SiO2 in I41/amd; non-SCC DFTB (tight binding); total-energy difference E − E_P1 286.2 meV atom⁻¹
ordered Ge₀.₁₂₅Si₀.₈₇₅ in P-43m, cubic; DFT-PBEsol; total-energy difference E − E_P1 0.56 meV atom⁻¹